First-principles data

Compound; Space group; Case; Theory; Remark; Result
clean Si(100)-p(2×2) buckled-dimer surface after addition of 6.8 Cl atoms per nm²; -; recoil ejection of Cl from the surface, outermost Cl atom with 1 Cl-Si bond to the surface, recoil along the outward surface normal, 1.18 nm² cell, 0 K; HSE06 on r²SCAN geometries; the same calculation in r2SCAN missed its lab check on differences between elements' cohesive energies; unrelaxed removal energy of neutral Cl (all atoms fixed) 4.06 eV
bare AlN(10-10); -; "surface Al atom (bonded to 3 N, and to C of the adsorbate; 0.1 Å below the adsorbate-free surface's top heavy atom) beside reacted SiMe3Cl (split into C3H9Si (on Al and N) and Cl (on Al)), coverage 1.08 per nm²"; PBEsol ΔSCF on r²SCAN+rVV10 geometries; "its lab check passed, but had no case like this; its calibration, in a metal, may not carry over; other products may be lower"; aluminum 2p3/2 ionisation energy referred to the adsorbate-free surface's vacuum level after calibration against a single measured line 78.07 eV
gaseous Ag(O2CH); -; name: (formato)silver; ωB97M-V//ωB97X-D3(BJ); -; "cation relaxation energy (E_relaxed − E_neutral geometry) -0.35 eV; energy change of the anion on relaxation from the neutral geometry -0.14 eV"
Pd2Al3; P-3m1; off-center Cl on the Al site, Al 2d site; RPBE; not checked against measurements; "E_f − E_f,min for Cl sites, Pd-rich limit bounded by zero native defect formation energy 0.55 eV; E_f − E_f,min for Cl sites, Al-rich limit bounded by zero native defect formation energy 1.93 eV; ΔE_f relative to the most stable Cl site (midpoint chemical potentials) 1.20 eV"
the gas-phase dissociative ionization e⁻ + TiClBr3 → TiClBr2⁺ + Br + 2 e⁻; -; -; r²SCAN-D4//ωB97X-D3(BJ); not checked against measurements; thermochemical onset at 0 K 11.99 eV
a-In–Ga–Zn–O with cation ratio In:Ga:Zn = 2:1:2; -; Zn atom (bonded to 4 O at 1.90 to 2.01 Å), pristine structure from quench run 1; r2SCAN meta-GGA; "such values missed their lab check; a learned potential made the glass"; "⁶⁷Zn quadrupole coupling constant (C_Q) -21.7 MHz; η_Q 0.65"
bare Cu(111) surface; -; "surface Cu atom (bonded to 9 Cu, and to C of the adsorbate; 0.1 Å above the adsorbate-free surface's top heavy atom; one of 3 alike) beside reacted ZnEt2 (split into C2H5Zn (on Cu) and C2H5 (on Cu)), θ = 0.67 nm⁻²"; r²SCAN on r²SCAN+rVV10 geometries; other products may be lower; "Cu Bader charge (ground state) 0.12 e; final-state Bader charge of Cu, including the core-hole charge 0.61 e; spread of initial-state Cu 2p3/2 binding-energy shifts over like sites (maximum minus minimum) 0.06 eV"
dissociative electron capture by gaseous BCl(OH)2 to give B(OH)2 + Cl⁻; -; -; CCSD(T)//ωB97X-D3(BJ); not checked against measurements; thermochemical onset at 0 K 1.67 eV